Computed values

CdInAlSe4 (I-4, #82), sulfur atom occupying a selenium lattice site (S_{Se}), 1-in-20 replacement by HSE06 (remark: doubtful: it includes the strain energy of another functional's geometry) -> ΔE_sub -0.09 eV
Fe (iron) (P6/mmm, #191) by GGA-PBEsol (remark: doubtful) -> DOS within ~0.4 eV of E_F 1.211 states/eV per atom, degree of spin polarisation around E_F 22.21 %, maximum atom-resolved spin moment 1.312 μ_B [experimental value: Fe (γ, Fm-3m): ordered moment = 0.7 μB (for Fe, neutron diffraction)]
Mg2Zr4In9Pb (Cm, #8), short dopant–dopant distance by r2SCAN+SOC -> DOS within ~0.4 eV of E_F 0.455 states/eV per atom
Sr2Pt4CuAl3 (P-4m2, #115) by BLYP -> DOS within ~0.4 eV of E_F 0.441 states/eV per atom
MnPd6Bi (P4/mmm, #123) by HSE06 -> DOS within ~0.4 eV of E_F 0.418 states/eV per atom, degree of spin polarisation around E_F -8.56 %, maximum atom-resolved spin moment 4.498 μ_B
YRhBi2 (P4/nmm, #129), neutral rhodium vacancy (V_{Rh}), 32-atom supercell, referenced to the pure elements by GGA-PBEsol -> formation enthalpy 0.29 eV
(010) Ag2TeS2Se surface (Cmc2_1, #36), film 12.6 angstroms in thickness by GGA-PBEsol -> EA 4.46 eV
TaCo4Cu (F-43m, #216) by LDA -> DOS within ~0.4 eV of E_F 1.395 states/eV per atom, degree of spin polarisation around E_F -33.74 %, maximum atom-resolved spin moment 0.539 μ_B